With LDA, we obtain for Rb2TeSe2 (Cmc21) a directional harmonic mean hole mass ⟨1/mh*⟩⁻¹ of 1.117 m_0.
Calculations on CdInAsS (R3m) with r2SCAN+SOC yield a directional harmonic mean hole mass ⟨1/mh*⟩⁻¹ of 0.100 m_0.
Calculations on BaO₆Ta₂ (P-31m, no. 162) with AM05 yield a directional harmonic mean hole mass ⟨1/mh*⟩⁻¹ of 1.078 m_0.
With LAK, we obtain for Br₂InRb (C2/c, no. 15) a directional harmonic mean hole mass ⟨1/mh*⟩⁻¹ of 0.627 m_0.
Calculations on a two-dimensional structure of PSYZn (R-3m, no. 166) (N = 2 layers) with r2SCAN+D3(BJ)-ATM yield a directional harmonic mean hole mass ⟨1/mh*⟩⁻¹ of 0.232 m_0.
Calculations on Al₂SeSi₂Te (P2/m, no. 10) with LDA yield a directional harmonic mean hole mass ⟨1/mh*⟩⁻¹ of 0.349 m_0.
With r²SCAN, we obtain for In2GaAl2BAs6 (Cm) a directional harmonic mean hole mass ⟨1/mh*⟩⁻¹ of 0.106 m_0 and a mixing enthalpy with respect to Cm Ga₃Al₂BAs₆ and Cm In₃Al₂BAs₆ of -12.23 meV per atom.
Calculations on a sheet of Mo4S5Se2Te (Pm) (1 layer) with rVV10 (remark: doubtful) yield a directional harmonic mean hole mass ⟨1/mh*⟩⁻¹ of 0.696 m_0.
With TASK, we obtain for a two-dimensional structure of HfS₆SnTi (Cm, no. 8) (N = 2 layers) a directional harmonic mean hole mass ⟨1/mh*⟩⁻¹ of 0.497 m_0.
Calculations on OS₂Sr (Aea2, no. 41) with r²SCAN (remark: doubtful) yield a directional harmonic mean hole mass ⟨1/mh*⟩⁻¹ of 1.037 m_0.
Calculations on Ag₃NaS₄Zr (P-43m, no. 215) with GAM yield a directional harmonic mean hole mass ⟨1/mh*⟩⁻¹ of 0.928 m_0, a VRH shear modulus G of 10.64 GPa, a Hill Young's modulus EH of 27.72 GPa, an elastic tensor component C11 of 45.58 GPa, an elastic tensor component C12 of 12.44 GPa and an elastic tensor component C44 of 7.84 GPa.
With r²SCAN, we obtain for YSc2InN4 (P2/m) a directional harmonic mean hole mass ⟨1/mh*⟩⁻¹ of 0.445 m_0.
Calculations on a two-dimensional structure of ordered MoS₀.₅Te₁.₅ (Pmn2₁, no. 31) (N = 2 layers) with r2SCAN+rVV10 yield a directional harmonic mean hole mass ⟨1/mh*⟩⁻¹ of 1.534 m_0.
With r²SCAN, we obtain for HfIn₂O₇Si (Cm, no. 8) a directional harmonic mean hole mass ⟨1/mh*⟩⁻¹ of 2.579 m_0, a VRH shear modulus G of 47.00 GPa, a Hill Young's modulus EH of 126.0 GPa, a VRH Poisson's ratio of 0.341, a longitudinal sound velocity vl (polycrystalline) of 5.636 km s⁻¹ and a S-wave velocity of the polycrystalline material of 2.772 km s⁻¹.
Calculations on Ba₂BiNbO₆ (C2/m, no. 12) with LDA (remark: doubtful) yield a directional harmonic mean hole mass ⟨1/mh*⟩⁻¹ of 0.394 m_0.
With HLE17, we obtain for ordered Cd₀.₆Hg₀.₄S (Imm2, no. 44) a directional harmonic mean hole mass ⟨1/mh*⟩⁻¹ of 0.404 m_0.
With LDA, we obtain for Al₂Se₃ (Cmc2₁, no. 36) a directional harmonic mean hole mass ⟨1/mh*⟩⁻¹ of 0.617 m_0.
With PBEsol, we obtain for K₂S₂Sc₂SeTe (Cm, no. 8) a directional harmonic mean hole mass ⟨1/mh*⟩⁻¹ of 0.338 m_0, a VRH shear modulus G of 25.69 GPa, a Hill Young's modulus EH of 63.94 GPa, a maximum zone-centre vibrational frequency of the computational cell of 295.2 cm⁻¹, a mixing enthalpy with respect to C2/m KScTeS and C2/m KScSeS of 4.809 meV per atom and a VRH Poisson's ratio of 0.244.
Calculations on BeTe₂Zn (Pmc2₁, no. 26) with r2SCAN+rVV10 yield a directional harmonic mean hole mass ⟨1/mh*⟩⁻¹ of 0.351 m_0.
Calculations on AlKSeTe (I2₁2₁2₁, no. 24) with r²SCAN yield a directional harmonic mean hole mass ⟨1/mh*⟩⁻¹ of 0.669 m_0, a VRH shear modulus G of 9.72 GPa, a Hill Young's modulus EH of 25.79 GPa, a VRH Poisson's ratio of 0.326, a longitudinal sound velocity vl (polycrystalline) of 3.300 km s⁻¹ and a S-wave velocity of the polycrystalline material of 1.676 km s⁻¹.
With PBEsol, we obtain for ordered ZnSe₀.₇₅Te₀.₂₅ (I-42m, no. 121) a directional harmonic mean hole mass ⟨1/mh*⟩⁻¹ of 0.208 m_0, a VRH shear modulus G of 27.56 GPa, a Hill Young's modulus EH of 71.97 GPa, an elastic tensor component C11 of 84.89 GPa, an elastic tensor component C12 of 50.09 GPa and an elastic tensor component C13 of 50.19 GPa.
Calculations on AsGeMgP (I2₁2₁2₁, no. 24) with LDA yield a directional harmonic mean hole mass ⟨1/mh*⟩⁻¹ of 0.200 m_0.
Calculations on AsCs₂PS₆ (Imm2, no. 44) with r²SCAN (remark: doubtful) yield a directional harmonic mean hole mass ⟨1/mh*⟩⁻¹ of 1.577 m_0.
Calculations on HfS₄Sn (Pmc2₁, no. 26) with vdW-DF-cx (remark: doubtful: the gap is so narrow that the bands may be inverted) yield a directional harmonic mean hole mass ⟨1/mh*⟩⁻¹ of 0.863 m_0.
Calculations on Mn₂NiO₈ (P-3, no. 147) with LDA (remark: doubtful: the gap is so narrow that the bands may be inverted) yield a directional harmonic mean hole mass ⟨1/mh*⟩⁻¹ of 1.468 m_0.
Calculations on AlGa₂InS₆ (C2/c, no. 15) with SCAN+rVV10 (remark: doubtful) yield a directional harmonic mean hole mass ⟨1/mh*⟩⁻¹ of 0.525 m_0.
With PBEsol, we obtain for Tl2ZnSnSe4 (I-42m) (remark: doubtful: the gap is so narrow that the bands may be inverted) a directional harmonic mean hole mass ⟨1/mh*⟩⁻¹ of 0.434 m_0.
Calculations on a two-dimensional structure of S₃SbSc (P2₁/m, no. 11) (1 monolayer) with EV93 yield a directional harmonic mean hole mass ⟨1/mh*⟩⁻¹ of 0.806 m_0.
With r²SCAN, we obtain for Bi4MoWO12 (Cm) (remark: doubtful) a directional harmonic mean hole mass ⟨1/mh*⟩⁻¹ of 2.061 m_0.
With PBEsol, we obtain for a two-dimensional structure of OSbSe (C2, no. 5) (N = 2 layers) a directional harmonic mean hole mass ⟨1/mh*⟩⁻¹ of 0.343 m_0.
Calculations on Bi₂O₇Si₂ (C2/m, no. 12) with r²SCAN yield a directional harmonic mean hole mass ⟨1/mh*⟩⁻¹ of 0.930 m_0.
With LMBJ, we obtain for Cd₅S₂SeTe₂ (Cm, no. 8) a directional harmonic mean hole mass ⟨1/mh*⟩⁻¹ of 0.538 m_0.